Computed values

formula & space group & system & theory & remark & ²⁷Al quadrupolar coupling constant [MHz] & Voronoi spin population of the atom [electrons] \\
\hline
α-Al2O3 & R-3c & Mg on Al's site next to Mg on Al's site, charge +1, spin 3/2, about C1 symmetry, nucleus: Al with 6 O at 1.83 to 2.01 Å, 1.83 Å from the atom with the most spin, mean of 2 alike & DD-PBE0 on HSE06 geometries & the ground state is unsure & 3.30 & -0.009 \\